Simulation summary

According to rSCAN, the neutral W vacancy in TiWTaC3 (space group Imm2) (30-atom supercell, elemental reference states) (remark: doubtful: it includes the strain energy of another functional's geometry) has a formation enthalpy of 2.81 eV.

At the PET-OMat-S (machine-learned potential) level, the (11-20) surface of Ge5Si (space group P3m1) (6.1 Å film, hydrogen-capped) shows a surface formation energy with respect to the bulk and H2 molecules of 0.214 J/m².

According to PBE, the (001) surface of Sn2GeSi (space group C2/m) (22.5 Å film, hydrogen-capped) has a slab thickness between the outermost non-H nuclei of 20.54 Å and a minimum pair distance r_min (H atoms omitted) of 2.454 Å.

At the PET-OMAD-S+D3(BJ) (machine-learned potential) level, 2H-germanium carbide shows a mean atomic volume of 11.7 Å³ per atom.